Calculations on Ti4CuGa5 (P4/m, No. 83) with LDA (remark: doubtful: it includes the strain energy of another functional's geometry) yield a formation energy per atom of -0.47 eV per atom.

With HSE06, we obtain for NbW3C4 (Fmm2, No. 42) (remark: doubtful: it includes the strain energy of another functional's geometry) a formation energy per atom of -0.20 eV per atom.

Calculations on TiCoGe2 (P4/nmm) with PET-OMat-S (machine-learned potential) yield a formation energy per atom of -0.42 eV per atom.

Calculations on Co2CuAl3 (P4/mmm) with BLYP (remark: doubtful: it includes the strain energy of another functional's geometry) yield a formation energy per atom of -0.44 eV per atom.

With PET-OMat-S (machine-learned potential), we obtain for ordered CsLaS0.5Se1.5 (P3m1, No. 156) a formation energy per atom of -1.83 eV per atom.

With N12, we obtain for Ti3Ag3S8 (R-3m, No. 166) a formation energy per atom of -0.70 eV per atom.

Calculations on TaZn3 (P6_3/mmc, No. 194) with HSE06 (remark: doubtful: it includes the strain energy of another functional's geometry) yield a formation energy per atom of -0.01 eV per atom.

Calculations on a two-dimensional (2D) nanosheet of TiMoSe4 (C2/m, No. 12) (1L) with HSE06+D3(BJ) (remark: doubtful: it includes the strain energy of another functional's geometry) yield a formation energy per atom of -0.69 eV per atom.